Computed values

MnGaSi (Pnma, #62); GGA-PBEsol; elastic Debye temperature: 626.1 K
lithium tetrachlorogallate (I-4, #82), at p = 1 GPa; DD-RSH-CAM; calculated smallest direct gap: 8.485 eV
Ca3Hf2S7 (I4/mmm, #139); GGA-PBEsol (remark: doubtful: the gap is so narrow that the bands may be crossed or inverted); calculated smallest direct gap: 0.679 eV
AgScSe2 (P3m1, #156); PET-OMAD-S+D3(BJ) (machine-learned potential); shear modulus (Hill average): 12.43 GPa; Young's modulus (Hill average): 35.25 GPa; elastic constant C11: 92.05 GPa; elastic constant C12: 50.78 GPa; elastic constant C13: 62.91 GPa; elastic constant C33: 115.8 GPa
As2S3 (P-1); r²SCAN+D3(BJ); calculated band gap: 2.09 eV [measured: As2S3 (amorphous): optical gap = 2.5 eV (10 K)]
W4V3 (R-3m, #166); r²SCAN; volume: 14.8 Å³/atom
AsP (C2/m, #12), at p = 0.5 GPa; PET-OMAD-S (machine-learned potential); volume: 21.1 Å³/atom
carbon tetrafluoride phase II, at p = 4 GPa; PBEsol+D3(BJ) (remark: doubtful); hole mass (harmonic mean over directions): 7.061 m_e
ordered Sn0.5Ge0.25Si0.25 (R-3m, #166), (11-20) in-plane biaxial strain of -1.2%; GGA-PBEsol; volume: 27.4 Å³/atom
C6HF2N3O6 (C2, #5), at p = 1.5 GPa; HSE06+D3; calculated band gap: 4.03 eV
TiV2W (Immm, #71); r²SCAN+rVV10; volume: 14.7 Å³/atom
Eu2MnH6 (P-3m1); LDA+U; magnetic moment: 1.66 μB/atom
scheelite-type NaO4I, (001) in-plane biaxial strain of -1%; LDA; energy relative to the unstrained cell: 0.785 meV/atom; mean in-plane stress, positive in tension: -1.007 GPa
Au6InGe (I4/mmm, #139); WC; density of states within about 0.2 eV of the Fermi level: 0.314 states/eV per atom
FrKMnF5 (Pmmm, #47), strained +1.8% in shear between [001] and [100]; AK13; calculated band gap: 1.47 eV
Pt5PbGe (P4/mmm, #123); HISS; volume: 16.5 Å³/atom
Hf2Ge (I4/mcm, #140), +1.5% uniaxial deformation along [110]; r²SCAN+D3(BJ)+SOC; density of states within about 0.2 eV of the Fermi level: 0.372 states/eV per atom; energy relative to the unstrained cell: 3.027 meV/atom; uniaxial stress, positive in tension: 3.289 GPa
InGa4As3Sb2 (R3m); LDA (remark: doubtful: it includes the strain energy of another functional's geometry); formation energy: -0.20 eV/atom
Sm4SbSe3 (I4/mmm, #139), (001) in-plane biaxial strain of -3%; PET-OMat-S (machine-learned potential); volume: 25.8 Å³/atom
TeBr (C2/m, #12), strained +1.12% in shear between [010] and [100]; PET-OMat-S+D3(BJ) (machine-learned potential); energy relative to the unstrained cell: 0.216 meV/atom; shear stress: 0.195 GPa
MnAl2SnO6 (R3); HISS; magnetic moment: 0.50 μB/atom
MoPtAl (Cmmm, #65); GGA-PBEsol; elastic Debye temperature: 306.0 K
La2LuScGa4 (P4/mmm, #123); revTPSS; density of states within about 0.2 eV of the Fermi level: 0.591 states/eV per atom
MgTi2O4 (Cmcm, #63); mBEEF (remark: doubtful: the average over energy may be far from the value at the Fermi level itself, and can even change the other way); density of states within about 0.4 eV of the Fermi level: 0.440 states/eV per atom
NbOF2 (P4/mmm, #123); AM05; density of states within about 0.2 eV of the Fermi level: 0.447 states/eV per atom; mean Fermi velocity: 4.581 10⁵ m/s
Sr4AuIn3 (Pmm2, #25); SCAN+rVV10 (remark: doubtful: it includes the strain energy of another functional's geometry); formation energy: -0.65 eV/atom
triuranium silicide (I4/mmm, #139), Fmmm input geometry; r²SCAN; formation energy: -0.26 eV/atom [measured: U3Si (I4/mcm): formation enthalpy = -22 kcal/mol, or -0.239 eV/atom (298 K)]
CV2 (P-3m1, #164); SevenNet-0 (machine-learned potential); elastic constant C44: 78.34 GPa; Poisson's ratio (Hill average): 0.340; longitudinal speed of sound in a polycrystal: 7.394 km/s; transverse speed of sound in a polycrystal: 3.641 km/s; elastic Debye temperature: 547.4 K [measured: VC0.5 (alloy, orthorhombic, Pbcn): Debye temperature = 490 K (calorimetric)]
LuZnPO (R-3m, #166), -1.2% uniaxial deformation along [0001]; MACE-MPA-0 (machine-learned potential); energy relative to the unstrained cell: 1.217 meV/atom; uniaxial stress, positive in tension: -2.037 GPa
ordered Zr0.75Ti0.25Te2 (C2/m, #12); HSE06; calculated band gap: 0.00 eV
AuHg2GaTe4 (I-4, #82); HSE06; calculated band gap: 0.00 eV
P3-NaVS2, -2% uniaxial deformation along [11-20]; r²SCAN (remark: not the ground state; doubtful: the cells may be in different spin or electronic states, so their differences needn't come from the stated change); density of states within about 0.2 eV of the Fermi level: 0.302 states/eV per atom; mean Fermi velocity: 1.716 10⁵ m/s; largest spin moment on one atom: 1.902 μB